compound; space group; case; lab value; method; remark; result
Nb₂PtS₆; C2/m, #12; 2D slab, 2 ML; -; DFT (LDA); -; N(E) within ~0.2 eV of E_F 0.153 states/eV per atom
La6Ir2PtNi; R3; neutral Ir vacancy (next to 6 La and 1 Ni), 30-atom cell; -; r²SCAN+rVV10; -; N(E) within ~0.4 eV of E_F 0.827 states/eV per atom
ThCrS3; Pnma; (001) surface, 5.8 Å film; -; DFT-r2SCAN; not the ground state; magnetic moment 0.80 μB per atom
ordered ZrBr₀.₅Cl₂.₅; Amm2, #38; -; -; rev-vdW-DF2; -; N(E) within ~0.4 eV of E_F 0.547 states/eV per atom
Sn₃Pt₂MgSr₂; Cm, #8; -; -; DFT-PBEsol; -; Θ_D (elastic) 231.5 K
Ge₅Si₂C₉; Pm, #6; -; -; DFT-PBEsol; -; "unit cell dimension a 6.002 Å; b lattice parameter 2.774 Å; unit-cell edge length c 11.10 Å; conventional unit cell angle β 102.6 degrees"
ordered In₀.₇₅Ga₀.₂₅Se₀.₅S₀.₅; Cm, #8; neutral sulfur interstitial (Sᵢ), periodic cell with 24 atoms; -; r²SCAN+D3(BJ); -; maximum host-atom displacement 1.103 Å
NiPdHf₃Si₃; Amm2, #38; neutral palladium antisite on the hafnium site (Pd_{Hf}) (next to 6 Hf, 4 Pd and 5 Si), relative to the pure elements, supercell of 48 atoms; -; DFT-r2SCAN; -; ΔE_f 1.52 eV
HfZrV4; F-43m; -; -; DFT (LDA); -; N(E) within ~0.4 eV of E_F 1.888 states/eV per atom
Nb2TiVS5O3; Cm; -; -; DFT-r2SCAN; -; "mean interatomic distance between oxygen and its 3 nearest neighbouring atoms 2.135 Å; mean interatomic distance between sulfur and its 3 nearest neighbouring atoms 2.444 Å"
ZrTa2; P63/mmc; -; -; EAM (force field); -; "C44 37.66 GPa; Poisson's ratio (Voigt–Reuss–Hill average) 0.358; polycrystalline longitudinal elastic wave velocity v_l 4.036 km/s; aggregate shear-wave velocity V_S 1.896 km/s; Θ_D (elastic) 233.1 K"
ZnPt₅Mn₂; -; thin film exposing the (100) face, ≈8-Å-thick layer, film plane {110} in the underlying cubic frame, outermost Mn exchanged for V; -; BEEF-vdW; -; "N(E) within ~0.2 eV of E_F 0.673 states/eV per atom; spin polarization near E_F 28.12 %; highest spin magnetic moment among all atomic sites 3.869 μB"
PtIn5; I4/mcm; -; -; DFT-PBEsol; -; lowest Γ-point phonon frequency excluding acoustic modes (imaginary reported as negative) 44.86 cm⁻¹
K2BiSbS2Se2; Cm; -; -; DFT-PBEsol; -; "hole effective mass m_h* harmonically averaged over directions 0.917 m_e; formation energy referenced to the Cm phases of KBiSSe and KSbSSe 1.784 meV atom⁻¹"
ordered CdTe₀.₂₅Se₀.₅S₀.₂₅; Cm, #8; -; -; DFT-r2SCAN; -; formation energy -0.70 eV per atom
VMo₂WS₈; P6̄m2, #187; neutral oxygen interstitial (Oᵢ), periodic cell with 36 atoms; -; rVV10; -; "N(E) within ~0.4 eV of E_F 0.161 states/eV per atom; spin polarization near E_F -29.52 %; total spin magnetic moment of the cell 2.498 μB; highest spin magnetic moment among all atomic sites 0.760 μB"
GaCo₄; I4/m, #87; -; -; DFT-PBEsol; -; average volume per atom 10.8 A^3/atom
Cu₂MgBa; P6₃/mmc, #194; manganese incorporated on the copper sublattice (Mn_{Cu}), substituted fraction x = 1/16; -; DFT-r2SCAN; -; substitutional energy 0.61 eV
Cu₂CsCl₂I; P2₁/m, #11; neutral chlorine interstitial (Clᵢ), periodic cell with 24 atoms; -; DFT-r2SCAN; -; maximum host-atom displacement 1.291 Å
ordered FeSbSe₀.₇₅S₀.₂₅; P1, #1; -; -; MS-PBEl; doubtful; electron band mass 1.80 m_e
pyrite-type ZnO2; -; substitutional B impurity at the Zn site, 1-in-8 replacement; -; SevenNet-l3i5 (machine-learned potential); -; substitutional energy -0.24 eV
beta-B2O3; Cmc21; -; B2O3 (phase not stated): band gap = 9.0 eV; DD-r²SCANH; -; "calculated maximum bandgap in the neighbourhood of the Fermi energy 12.78 eV; calculated ε(lowest unoccupied) − ε(highest occupied) 12.78 eV"
VMn₂S₄; C2/m, #12; -; -; DFT-PBEsol; without LO-TO splitting; highest Γ-point phonon frequency 376 cm⁻¹
ordered InTe₀.₂₅Se₀.₃₇₅S₀.₃₇₅; Pm, #6; neutral selenium antisite on the sulfur site (Se_{S}) (site 2 of 3), periodic cell with 32 atoms; -; GW (G0W0 from r²SCAN); -; "calculated maximum bandgap in the neighbourhood of the Fermi energy 1.278 eV; calculated ε(lowest unoccupied) − ε(highest occupied) 1.278 eV"
RuSc₂GeSi(010) surface; C2/m, #12; d_slab = 8.1 Å; -; HISS; -; workfunction 4.11 eV
Ti₂NbSe₆; C2/m, #12; -; -; r²SCAN+SOC; -; calculated E_gap 0.00 eV
ordered Sr₀.₁₂₅Ca₀.₈₇₅; Fm3̄m, #225; barium incorporated on the strontium sublattice (Ba_{Sr}), substituted fraction x = 1/4; -; DFT-HSE06; -; substitutional energy 0.14 eV
orthorhombic calcium titanate; Pnma, #62; lutetium incorporated on the calcium sublattice (Lu_{Ca}), substituted fraction x = 1/8; -; r²SCAN+SOC; -; substitutional energy -0.70 eV
NiZrHfGeSi; Cm, #8; -; -; DFT-PBEsol; -; "N(E) within ~0.4 eV of E_F 0.514 states/eV per atom; formation energy referenced to the C2/m phases of Hf₂NiGeSi and Zr₂NiGeSi 0.618 meV atom⁻¹"
Sn₃In₅Au₂Cu₂; Fmm2, #42; -; -; HSE12s; -; calculated E_gap 0.00 eV
In₃Zr₅; Cmmm, #65; magnesium incorporated on the indium sublattice (Mg_{In}) (next to 4 In and 8 Zr), doped with 16.7% magnesium; -; mBEEF; -; N(E) within ~0.4 eV of E_F 0.896 states/eV per atom
RaPo(110) surface; Fm3̄m, #225; d_slab = 12.9 Å; -; DFT-HSE06; -; calculated E_gap 1.47 eV